First-principles data

Task: estimate the HSE result for the (110) surface of Mg$_{3}$IrAu$_{2}$ in P4/mmm (d$_{slab}$ = 4.4 Å).
Answer: work function 3.62 eV

Task: estimate the HSE result for the (11-20) surface of Hf2AsP in R3m (5.5 Å film).
Answer: theoretical band gap 0.00 eV

Task: estimate the HSE12s result for a neutral B vacancy in a sheet of B2S2O9 (52-atom cell).
Answer: theoretical widest gap near the Fermi level 4.563 eV, theoretical gap between filled and empty levels 0.694 eV, net spin moment of the cell 3 μB and largest spin moment on one atom 0.854 μB

Task: estimate the HSE result for the (11-20) surface of Ga3AlPSb3 in P3m1 (10.5 Å film).
Answer: surface energy 0.43 J/m²

Task: estimate the r²SCAN result for substitutional gallium (site 6 of 9) in Si in P2$_{1}$/m (1 of 36 replaced).
Answer: lattice constant a 6.656 Å, lattice constant b 3.830 Å, lattice constant c 14.81 Å, mean distance from the doped site to its 4 nearest neighbours 2.393 Å and change in volume per atom 0.337 %

Task: estimate the mBEEF result for cadmium on the zirconium site in m-ZrO$_{2}$ (1 of 8 replaced) (remark: doubtful: it includes the strain energy of another functional's geometry).
Answer: substitution energy 11.45 eV

Q: What does HSE12s give for manganese on the molybdenum site (next to 6 Ge and 4 Si) in WMo$_{2}$Ge$_{3}$Si$_{3}$ in Cm (1 of 6 replaced)?
A: The density of states within about 0.4 eV of the Fermi level is 0.142 states/eV per atom, the spin polarisation near the Fermi level is -39.14 %, the net spin moment of the cell is 3.182 μB and the largest spin moment on one atom is 3.960 μB.

Task: estimate the DFT-LDA result for the (110) surface of PbO$_{2}$ in C2/m (d$_{slab}$ = 8.8 Å) (remark: doubtful: it includes the strain energy of another functional's geometry).
Answer: surface energy 1.31 J/m²